Calculations on tetragonal PtCu₂Al (P4/mmm, #123) with r²SCAN+rVV10 yield a density of states within about 0.2 eV of the Fermi energy of 0.369 states/eV per atom and a mean carrier speed at the Fermi energy of 6.872 10⁵ m/s.
With PET-OMat-S (machine-learned potential), we obtain for orthorhombic LaRuRh (Imma, #74) a mean atomic volume of 19 Å^3/atom.